Simulation summary

[r2SCAN+rVV10] h-BN, (0001) biaxial strain, ε∥ = +1%, ε⊥ = 0: average distance from each atom to its closest neighbor = 1.459 Å, distance from boron to the closest atom in its first coordination shell = 1.459 Å, longest B–X distance (X = first-shell neighbor) = 1.459 Å
[PBEsol] ZnGaScO4 (space group No. 160), keeping the InGaZnO4 lattice: average distance from each atom to its closest neighbor = 1.990 Å, mean distance between the scandium site and the 6 closest atoms = 2.162 Å
[PBEsol] NiO, sheet, +2.4% uniaxial strain in its plane, at right angles to a shortest lattice vector: average distance from each atom to its closest neighbor = 1.866 Å, vertical height h between the lowest and highest atoms = 0.031 Å, distance from oxygen to the closest atom in its first coordination shell = 1.866 Å, longest O–X distance (X = first-shell neighbor) = 1.932 Å, in-plane lateral strain = -1.069 %
[PBEsol] Sn2Si3Ge5 (space group R3m), +2.25% shear strain between [010] and [001]: average distance from each atom to its closest neighbor = 2.445 Å, distance from germanium to the closest atom in its first coordination shell = 2.393 Å, longest Ge–X distance (X = first-shell neighbor) = 2.641 Å
[PBE] NiB (space group No. 62): average distance from each atom to its closest neighbor = 1.954 Å, a-axis length = 5.507 Å, cell length b = 2.975 Å, lattice parameter c = 3.965 Å, mean distance between the nickel site and the 7 closest atoms = 2.161 Å
[PBEsol] SrHF (space group No. 216), (001) biaxial strain, ε∥ = +1.5%, ε⊥ = 0: average distance from each atom to its closest neighbor = 2.524 Å, distance from strontium to the closest atom in its first coordination shell = 2.524 Å, longest Sr–X distance (X = first-shell neighbor) = 2.524 Å
[r2SCAN] PdNiGe2 (space group No. 31), (001) biaxial strain, ε∥ = -4.5%, ε⊥ = 0: average distance from each atom to its closest neighbor = 2.357 Å, distance from nickel to the closest atom in its first coordination shell = 2.368 Å, longest Ni–X distance (X = first-shell neighbor) = 2.835 Å
[PBEsol] AuCu3Sn4 (space group P-6m2), +1.8% shear strain between [1-100] and [0001]: average distance from each atom to its closest neighbor = 2.596 Å, distance from gold to the closest atom in its first coordination shell = 2.647 Å, longest Au–X distance (X = first-shell neighbor) = 2.835 Å
[PBEsol] SnTiCd2O6 (space group No. 146), (0001) biaxial strain, ε∥ = +2%, ε⊥ = 0: average distance from each atom to its closest neighbor = 2.049 Å, distance from titanium to the closest atom in its first coordination shell = 1.926 Å, longest Ti–X distance (X = first-shell neighbor) = 2.096 Å
[PBE] CoNi3GeSi3 (space group Pm), on the lattice of CoPt3GeSi3: average distance from each atom to its closest neighbor = 2.389 Å, mean distance between the nickel site and the 10 closest atoms = 2.661 Å
[r2SCAN] SrBr2 (space group No. 136), keeping the CaBr2 lattice: average distance from each atom to its closest neighbor = 2.882 Å, mean distance between the strontium site and the 6 closest atoms = 2.906 Å
[PBE] CoCO3 (space group No. 167), keeping the MnCO3 lattice: average distance from each atom to its closest neighbor = 1.483 Å, mean distance between the cobalt site and the 6 closest atoms = 2.204 Å
[PBEsol] Mg2GeSiO6 (space group R3), +1% biaxial strain in the (0001) plane, other dimensions held: average distance from each atom to its closest neighbor = 1.871 Å, distance from silicon to the closest atom in its first coordination shell = 1.795 Å, longest Si–X distance (X = first-shell neighbor) = 1.859 Å
[PBE+D3(BJ)] Zn3Pb2P2O2 (space group No. 139), -3.6% [100] uniaxial strain, lateral dimensions fixed: average distance from each atom to its closest neighbor = 2.313 Å, distance from lead to the closest atom in its first coordination shell = 2.563 Å, longest Pb–X distance (X = first-shell neighbor) = 2.619 Å
[PBEsol] TaScN2 (space group No. 194), under +1.5% shear between [0001] and [1-100]: average distance from each atom to its closest neighbor = 2.183 Å, distance from nitrogen to the closest atom in its first coordination shell = 2.178 Å, longest N–X distance (X = first-shell neighbor) = 2.214 Å
[PBEsol] BaHCl (space group No. 194), keeping the SrHCl lattice: average distance from each atom to its closest neighbor = 2.602 Å, mean distance between the barium site and the 3 closest atoms = 2.357 Å
[PBEsol] NbTiSr2O6 (space group No. 225), +1.5% [110] uniaxial strain, lateral dimensions fixed: average distance from each atom to its closest neighbor = 2.141 Å, distance from niobium to the closest atom in its first coordination shell = 1.993 Å, longest Nb–X distance (X = first-shell neighbor) = 2.005 Å
[PBE] NbYO4 (space group No. 14), keeping the InNbO4 lattice: average distance from each atom to its closest neighbor = 1.982 Å, mean distance between the yttrium site and the 6 closest atoms = 2.278 Å
[PBEsol] HfSSe, sheet, +1.6% biaxial strain in its plane: average distance from each atom to its closest neighbor = 2.590 Å, vertical height h between the lowest and highest atoms = 2.959 Å, distance from hafnium to the closest atom in its first coordination shell = 2.545 Å, longest Hf–X distance (X = first-shell neighbor) = 2.678 Å
[PBEsol] ordered In0.5Al0.5N (space group No. 5), keeping the GaAlN2 lattice: average distance from each atom to its closest neighbor = 1.841 Å, mean distance between the indium site and the 3 closest atoms = 2.011 Å
[PBE] Al2ZnNi2Fe (space group No. 6), +2% [001] uniaxial strain, lateral dimensions fixed: average distance from each atom to its closest neighbor = 2.482 Å, distance from aluminum to the closest atom in its first coordination shell = 2.442 Å, longest Al–X distance (X = first-shell neighbor) = 2.983 Å
[LDA] GeBi2STe3, freestanding sheet, uniaxial strain εyy = +1.5%, y in-plane and ⊥ shortest lattice vector: average distance from each atom to its closest neighbor = 2.885 Å, vertical height h between the lowest and highest atoms = 10.45 Å, distance from germanium to the closest atom in its first coordination shell = 2.777 Å, longest Ge–X distance (X = first-shell neighbor) = 3.001 Å, in-plane lateral strain = -0.359 %
[r2SCAN] CdSnS2, freestanding sheet, keeping the SnCdSe2 lattice: average distance from each atom to its closest neighbor = 2.508 Å, vertical height h between the lowest and highest atoms = 3.007 Å, mean distance between the sulfur site and the 3 closest atoms = 2.564 Å
[rev-vdW-DF2] Ge2SbGaTe5 (space group P3m1), +2.4% biaxial strain in the (0001) plane, other dimensions held: average distance from each atom to its closest neighbor = 2.961 Å, distance from gallium to the closest atom in its first coordination shell = 2.815 Å, longest Ga–X distance (X = first-shell neighbor) = 3.155 Å
[PBEsol] MoReW2O8, freestanding sheet, both in-plane lattice constants changed by +0.75%: average distance from each atom to its closest neighbor = 2.026 Å, vertical height h between the lowest and highest atoms = 2.420 Å, distance from oxygen to the closest atom in its first coordination shell = 2.021 Å, longest O–X distance (X = first-shell neighbor) = 2.052 Å
[PBEsol] NiPd3Co4 (space group No. 38), (001) biaxial strain, ε∥ = -3%, ε⊥ = 0: average distance from each atom to its closest neighbor = 2.442 Å, distance from palladium to the closest atom in its first coordination shell = 2.421 Å, longest Pd–X distance (X = first-shell neighbor) = 2.765 Å
[PBEsol] ordered Sn0.25Si0.75O2 (space group No. 5), keeping the GeSi3O8 lattice: average distance from each atom to its closest neighbor = 1.651 Å, mean distance between the tin site and the 4 closest atoms = 1.945 Å
[PBE] SnSTe (space group F-43m), on the lattice of ReSTe: average distance from each atom to its closest neighbor = 2.633 Å, mean distance between the tin site and the 3 closest atoms = 2.547 Å
[PBEsol] fcc Zr (remark: doubtful): average distance from each atom to its closest neighbor = 3.158 Å, mean distance between the zirconium site and the 12 closest atoms = 3.158 Å
[r2SCAN] AlIn2AsSb2 (space group No. 156), (0001) biaxial strain, ε∥ = +3%, ε⊥ = 0: average distance from each atom to its closest neighbor = 2.710 Å, distance from aluminum to the closest atom in its first coordination shell = 2.696 Å, longest Al–X distance (X = first-shell neighbor) = 2.769 Å
[rev-vdW-DF2] CrWS2Se2 (space group No. 156), under +1.12% shear between [11-20] and [0001]: average distance from each atom to its closest neighbor = 2.402 Å, distance from sulfur to the closest atom in its first coordination shell = 2.314 Å, longest S–X distance (X = first-shell neighbor) = 2.412 Å
[PBEsol] VAlCr2Se6 (space group No. 146), keeping the Cr2AlNbSe6 lattice: average distance from each atom to its closest neighbor = 2.507 Å, mean distance between the vanadium site and the 8 closest atoms = 2.624 Å